First-principles data

| crystal | space group | system | functional | remark | result |
|---|---|---|---|---|---|
| Cd₇MgO₈ | P3m1 | Cu incorporated on the Cd sublattice (site 1 of 3), 7.14% Cu doping | r2SCAN | - | total spin moment ms of the cell 1.062 μB; highest spin moment of any atom 0.697 μB |
| Cu₂TeY₂ | P-6m2 | Mn incorporated on the Cu sublattice (site 2 of 2), 25% Mn doping | r2SCAN+SOC | doubtful | total spin moment ms of the cell 3.89 μB |
| Cr₂O₈TaZr | Cmmm | F incorporated on the O sublattice (next to 2 Cr and 1 Ta), 1-in-16 replacement | HSE06 | - | total spin moment ms of the cell 11 μB; highest spin moment of any atom 2.803 μB |
| MoN₃Y | Ama2 | neutral Mo vacancy, 30-atom supercell | r2SCAN | doubtful | total spin moment ms of the cell 2 μB |
| Mg3Zn3S4Se2 | Cm | Sb substituting for Se (next to 2 Mg and 2 Zn), 1 in 6 | EV93 | - | total spin moment ms of the cell 0.996 μB; highest spin moment of any atom 0.293 μB |
| boric oxide-II | - | Br incorporated on the O sublattice (3-fold site), 1-in-18 replacement | AM05 | - | total spin moment ms of the cell 1 μB; highest spin moment of any atom 0.243 μB |
| 2H delafossite silver aluminium oxide | - | Re incorporated on the Al sublattice, 1-in-8 replacement | r2SCAN+D3(BJ) | doubtful: the moment doesn't fit the electron count, so bands are partly filled on this k-mesh | total spin moment ms of the cell 2.796 μB; highest spin moment of any atom 1.616 μB |
| BaF₅Y | C2/c | Eu incorporated on the Y sublattice, 1-in-4 replacement | r2SCAN | - | total spin moment ms of the cell 6 μB; highest spin moment of any atom 5.963 μB |